Simulation summary

## aluminum-doped 3C-SiC (F-43m) with [Al_C] = 7.6×10²⁰ cm⁻³ (1.56% of that sublattice), neutral dopants in a periodic supercell, undoped r2SCAN lattice parameters, without SOC
LAK on r2SCAN geometries results
remark: not checked against measurements
Al character at the bottom of the conduction band: 1.4 %
conduction band edge spin splitting (minority minus majority): 0.011 eV